According to DFT-r2SCAN, the substitutional-interstitial Ti-B pair (Ti on the Cu site) in Cu (#225) (cell with 108 lattice sites, defect–defect distance 4.09 Å, 1 bridging host atom, B 6-fold coordinated to Cu) has a nearest B–Cu separation of 1.92 angstrom.